First-principles data

Within PBEsol, the neutral point defect V_Se (site 2 of 3) in monoclinic ordered Ga2Se1.5Te1.5 (space group Cm) (vs. pure elements, 30 atoms/cell) is found to have a defect formation enthalpy ΔH_f of 2.0 eV.
A neutral N vacancy (site 3 of 3) in Ga2Al2N3P (space group R3m) (32-atom cell, from the pure elements) was studied in PBEsol, where its defect formation enthalpy ΔH_f equals 3.5 eV.
Within HSE06, the neutral point defect V_Al (5-fold site) in tetragonal Sr2Ag4ZnAl3 (space group P-4m2) (vs. pure elements, 40 atoms/cell) (remark: doubtful: it includes the strain energy of another functional's geometry) is found to have a defect formation enthalpy ΔH_f of 0.5 eV.
Within PET-MAD-S 1.6 (machine-learned potential), the neutral point defect V_Y (next to 8 Cu and 4 Si) in orthorhombic Y2Cu3Si (space group Fmmm) (vs. pure elements, 36 atoms/cell) is found to have a defect formation enthalpy ΔH_f of 3.9 eV.
A neutral Ga-on-Al antisite (site 1 of 2) in GaAl3Sb4 (space group Pmm2) (32-atom cell, from the pure elements) was studied in PBEsol, where its defect formation enthalpy ΔH_f equals 0.0 eV.
Within r2SCAN, the neutral point defect C_i in tetragonal Ca2RhPt3Ga4 (space group P-4m2) (vs. pure elements, 30 atoms/cell) is found to have a defect formation enthalpy ΔH_f of 3.0 eV.
Within SevenNet-l3i5 (machine-learned potential), the neutral point defect S_Se (site 4 of 4) in trigonal Ge6SSe4Te (space group P3m1) (vs. pure elements, 36 atoms/cell) is found to have a defect formation enthalpy ΔH_f of 0.0 eV.
Within r2SCAN+SOC, a neutral Se-on-Pb antisite in Cs2SrPb2Se4 (space group C2/m) (27-atom cell, from the pure elements) (remark: doubtful: it includes the strain energy of another functional's geometry) is found to have a defect formation enthalpy ΔH_f of 1.4 eV.
Within LDA, the neutral point defect V_Se (site 2 of 5) in triclinic Pb5SnSSe5 (space group P1) (vs. pure elements, 36 atoms/cell) (remark: doubtful: it includes the strain energy of another functional's geometry) is found to have a defect formation enthalpy ΔH_f of 2.7 eV.
Within MACE-MPA-0 (machine-learned potential), the neutral point defect As_i in rhombohedral InAlAsSb (space group R3m) (vs. pure elements, 28 atoms/cell) is found to have a defect formation enthalpy ΔH_f of 2.0 eV.
The neutral point defect As_P (site 2 of 2) in orthorhombic GaAl6P4As3 (space group Imm2) (vs. pure elements, 28 atoms/cell) was studied in PET-OMat-S (machine-learned potential), where its defect formation enthalpy ΔH_f equals 0.3 eV.
Within r2SCAN, a neutral Al vacancy (site 1 of 2) in TiAl3N4 (space group I4/mmm) (40-atom cell, from the pure elements) is found to have a defect formation enthalpy ΔH_f of 0.5 eV.
The neutral point defect Ni_Co (next to 4 Co, 4 Mn and 4 Ni) in tetragonal Mn2Co3Ni3 (space group P4mm) (vs. pure elements, 32 atoms/cell) was studied in PET-OMat-S (machine-learned potential), where its defect formation enthalpy ΔH_f equals -0.3 eV.
Within SevenNet-l3i5 (machine-learned potential), a neutral Cd vacancy (site 4 of 4) in Cd4Zn4SSe7 (space group P3m1) (48-atom cell, from the pure elements) is found to have a defect formation enthalpy ΔH_f of 2.5 eV.
The neutral point defect V_Y in trigonal Y3NiAl3Ge2 (space group P31m) (vs. pure elements, 27 atoms/cell) was studied in MACE-MPA-0 (machine-learned potential), where its defect formation enthalpy ΔH_f equals 2.9 eV.
Within HSE06, the neutral point defect Nb_i in cubic Ti3NbN (space group Pm-3m) (vs. pure elements, 35 atoms/cell) (remark: doubtful: it includes the strain energy of another functional's geometry) is found to have a defect formation enthalpy ΔH_f of 5.3 eV.
Within SCAN, the neutral point defect V_S in orthorhombic WSSe (space group Pnma) (vs. pure elements, 24 atoms/cell) (remark: doubtful: it includes the strain energy of another functional's geometry) is found to have a defect formation enthalpy ΔH_f of 3.4 eV.
Within r2SCAN, a neutral B interstitial in Ba6AgN (space group R-3) (32-atom cell, from the pure elements) is found to have a defect formation enthalpy ΔH_f of -0.4 eV.
Within r2SCAN, the neutral point defect V_O (site 3 of 4) in orthorhombic MgZn6O7 (space group Imm2) (vs. pure elements, 28 atoms/cell) is found to have a defect formation enthalpy ΔH_f of 4.2 eV.
The neutral point defect V_Zr (7-fold site) in hexagonal Zr5Pb3Te (space group P6_3/mcm) (vs. pure elements, 36 atoms/cell) was studied in PET-OMAD-S (machine-learned potential), where its defect formation enthalpy ΔH_f equals 1.1 eV.
The neutral point defect Cu_i in tetragonal ordered GaAs0.8Sb0.2 (space group I-4m2) (vs. pure elements, 30 atoms/cell) was studied in PBEsol, where its defect formation enthalpy ΔH_f equals 1.7 eV.
The neutral point defect Cu_i in rhombohedral ordered CdS0.5Te0.5 (space group R3m) (vs. pure elements, 48 atoms/cell) was studied in SevenNet-l3i5 (machine-learned potential), where its defect formation enthalpy ΔH_f equals 0.9 eV.
A neutral Rh-on-V antisite in VRh7 (space group Fm-3m) (32-atom cell, Rh-rich) was studied in r2SCAN+SOC, where its defect formation enthalpy ΔH_f equals -0.1 eV.
Within r2SCAN, the neutral point defect V_Mg (next to 1 Se and 3 Te) in monoclinic Mg2Cd2SeTe3 (space group C2) (vs. pure elements, 32 atoms/cell) is found to have a defect formation enthalpy ΔH_f of 4.3 eV.